Simulation summary

With PBEsol ΔSCF on r2SCAN+rVV10 geometries, we obtain for a C atom (in a molecule with no bond to the surface; bonded to 3 H and N; one of 4 alike) of intact adsorbed SiMe2(NMe2)2 on amorphous SiO2 with 4.1 OH per nm² (coverage 0.69 per nm²) (remark: its lab check passed, but had no case like this; one small patch, and a learned potential made the glass; the surface is metastable, as it has a lower form) a C 1s binding energy (referenced to the vacuum level of the adsorbate-free surface, calibrated to one measured line) of 291.36 eV. Calculations on a C atom (in CO; bonded to O, and to 3 Mo of the surface) of the adsorbed product of the step Mo(CO)6 → Mo(CO)5* + CO* on pristine molybdenum (110) substrate (θ = 0.89 nm⁻²) with RPBE ΔSCF on r2SCAN+rVV10 geometries (remark: its lab check passed, but had no case like this; the product may have lower forms) yield a C 1s core-level binding energy (CLBE, Fermi-level reference, aligned to one measured peak) of 284.51 eV. With r2SCAN ΔSCF on r2SCAN+rVV10 geometries, we obtain for a C atom (bonded to H and 2 C) of intact adsorbed pyridine on pristine ruthenium (0001) substrate (θ = 0.99 nm⁻²) (remark: its lab check passed, but had no case like this) a C 1s core-level binding energy (CLBE, Fermi-level reference, aligned to one measured peak) of 284.54 eV. Calculations on a C atom (bonded to 3 H and C) of intact adsorbed BuNH2 on amorphous HfO2 surface with OH at an areal density of 6.7 nm⁻² (θ = 0.84 nm⁻²) with r2SCAN ΔSCF on r2SCAN+rVV10 geometries (remark: its lab check passed, but had no case like this; one small patch, and a learned potential made the glass) yield a C 1s binding energy (referenced to the vacuum level of the adsorbate-free surface, calibrated to one measured line) of 289.84 eV.